DFT results

Calculations on a Zn atom (neighbours O at 2.02, 2.05, 2.06 and 2.24 Å; H at 1.76 Å; nearest metal Zn at 2.76 Å; 1.76 Å from the defect) at interstitial H (charge 0; as H on metal; nearest metals Zn at 1.7 Å, Zn at 1.8 Å, Zn at 2.5 Å, Zn at 2.8 Å and Zn at 2.8 Å) in amorphous In-Zn oxide (In:Zn = 1:3) with LAK on r²SCAN geometries (remark: a learned potential made the glass; the structure isn't a minimum in HSE06; the isotropic part lacks core polarization; this form is never the stable one in HSE06) yield a ⁶⁷Zn isotropic hf coupling of -34.4 MHz, a smallest-magnitude principal value of the ⁶⁷Zn hyperfine tensor of -17.9 MHz, a principal ⁶⁷Zn hyperfine coupling constant of intermediate magnitude of -38.3 MHz and a ⁶⁷Zn HFC tensor principal value of greatest magnitude of -47.0 MHz.
Calculations on Ge–O scission by HF2⁻(aq) in the Ge(OH)2F-OSiH3 cluster representing the oxide of SiGe (3 extra explicit H2O, [etchant] = 1 M, associative alternative to the lowest pathway found) with LC-ωPBE-D3(BJ)/SMD//B3LYP-D4 (remark: this method missed its lab check) yield an activation free energy at 25 °C (largest rise from the reactants or any earlier minimum) of 35.3 kJ/mol.